Computed values

crystal & space group & system & method & remark & result \\
\hline
Zr2TiAl3 intermetallic & P6_3/mmc & (10-10)-oriented surface, d_slab = 9.3 Å & r2SCAN & - & surface energy 1.72 J/m2 \\
Mg2IrCu3 intermetallic & R-3m & neutral Ir antisite on the Cu site (IrCu), 24-atom supercell, referenced to the pure elements & LDA & - & formation energy 0.30 eV \\
PNO & Cc & O-site F (FO), substitution level 1/12 & EV93 & - & net spin moment of the cell 1.002 μB; largest spin moment on one atom 0.295 μB \\
Sr2Cu3Al6 intermetallic & - & (10-10)-oriented slab, ~13 Å thick, indexed on the ordered crystal's axes, outermost Cu replaced by Au & MGGAC & - & calculated band gap 0.00 eV \\
Zr4ZnC2Bi & P-6m2 & neutral C vacancy (VC), supercell size: 32 atoms & HSE06 & - & density of states within about 0.4 eV of the Fermi level 0.437 states/eV per atom \\
Ru3CuAl6 intermetallic & Amm2 & (010)-oriented surface, d_slab = 8.7 Å & TM & - & density of states within about 0.2 eV of the Fermi level 0.419 states/eV per atom \\
InGa2P2Sb & Imm2 & P-site Se (SeP) (next to 4 Ga), substitution level 1/10 & HSE06 & - & calculated widest gap near the Fermi level 0.670 eV; calculated gap between filled and empty levels 0.000 eV \\
TiNb7 intermetallic & I4/mmm & Nb-site Sn (SnNb) (site 2 of 3), substitution level 1/28 & HSE06 & - & density of states within about 0.4 eV of the Fermi level 1.043 states/eV per atom \\
HfTiMoCo intermetallic & F-43m & neutral Hf antisite on the Co site (HfCo), supercell size: 32 atoms & r2SCAN & - & mean outward shift of the defect site's first shell of neighbours 0.113 Å; largest shift of a host atom 0.117 Å \\
cadmium aluminum tin oxide (CdAl2SnO6) & R3 & Cd-site In (InCd), substitution level 1/7 & GAM & - & calculated widest gap near the Fermi level 2.337 eV; calculated gap between filled and empty levels 0.000 eV \\
LaScCu4 & P6/mmm & - & PBEsol & - & volume 17.4 Å³/atom \\
rubidium vanadium chloride (RbVCl6) & C2/m & - & HSE06 & doubtful: it includes the strain energy of another functional's geometry & formation energy -1.28 eV/atom \\
Mg2Hg2ZnS5 & Cm & neutral Hg-on-S antisite (next to 1 Hg and 3 Mg), 30-atom cell, from the pure elements & LDA & doubtful: it includes the strain energy of another functional's geometry & formation energy 3.72 eV \\
indium gallium aluminum antimonide (In3GaAl2Sb6) & Pmm2 & - & PBEsol0 & - & calculated widest gap near the Fermi level 1.533 eV; calculated gap between filled and empty levels 1.533 eV \\
TiMo2Si5Ge & C2 & - & r2SCAN & - & formation energy -0.41 eV/atom \\
molybdenum chromium nitride (Mo5Cr3N8) & Pmm2 & neutral B at an interstitial site (B_i), supercell size: 32 atoms & PBEsol+DMFT & - & largest lasting moment of a d shell in the paramagnet 0.900 μB; largest instantaneous moment of a d shell 2.115 μB \\
Ge5Si2C & Cmm2 & - & LDA & doubtful & density of states within about 0.4 eV of the Fermi level 0.079 states/eV per atom \\
Ir4RhAl5 intermetallic & P4/mmm & - & WC & - & density of states within about 0.2 eV of the Fermi level 0.246 states/eV per atom \\
Mn4Co5Ga intermetallic & P4/mmm & Ga-site Sn (SnGa), substitution level 1/4 & PBEsol & - & density of states within about 0.4 eV of the Fermi level 0.776 states/eV per atom; spin polarisation near the Fermi level 71.01 %; net spin moment of the cell 65.48 μB; largest spin moment on one atom 2.763 μB \\
Hg5ZnS3Se3 & P3m1 & S-site Cl (ClS) (site 3 of 3), substitution level 1/9 & mBEEF & doubtful: it includes the strain energy of another functional's geometry & substitution energy -0.42 eV \\
Bi6SeS5Te3 & Cm & - & r2SCAN+D3(BJ) & - & calculated band gap 1.41 eV \\
potassium rhodium phosphide (KRh2P2) & I4/mmm & - & vdW-DF3-opt1 & - & calculated band gap 0.00 eV \\
Au4Cu4Ge & I4/mmm & - & PET-MAD-S 1.6 (machine-learned potential) & - & volume 15.0 Å³/atom \\
Cs4Cl3Br & Cmmm & S substituting for Cl (site 2 of 2), 1 in 12 & DD-r2SCANH & - & calculated gap between filled and empty levels 4.669 eV; net spin moment of the cell 1 μB; largest spin moment on one atom 0.515 μB \\
hafnium niobium telluride (HfNb2Te6) & C2/m & two-dimensional crystal, thickness 1 layer & HSE06+D3(BJ) & - & density of states within about 0.2 eV of the Fermi level 0.478 states/eV per atom \\
TiAu2 intermetallic & I4/mmm & Ti-site Hf (HfTi), substitution level 1/9 & PBEsol & - & substitution energy -0.35 eV \\
Nb7Ru intermetallic & I4/mmm & (100)-oriented surface, d_slab = 9.1 Å & r2SCAN & - & density of states within about 0.2 eV of the Fermi level 0.942 states/eV per atom \\
cesium rhodium oxide (Cs4RhO4) & C2/m & - & HSE06 & - & largest spin moment on one atom 1.534 μB \\
WPtCu & P4/nmm & - & PET-OMat-S (machine-learned potential) & - & formation energy -0.15 eV/atom \\
ordered In0.5Al0.5As0.375Sb0.625 & Cm & - & DD-PBE0 & - & calculated widest gap near the Fermi level 0.619 eV; calculated gap between filled and empty levels 0.619 eV \\
hafnium gold nitride (Hf3AuN) & R-3m & N-site P (PN), substitution level 1/7 & LDA & doubtful: it includes the strain energy of another functional's geometry & substitution energy 5.33 eV \\
CaAu2In & P63/mmc & (10-10) surface, 12.2 Å film & HSE06 & - & calculated band gap 0.00 eV \\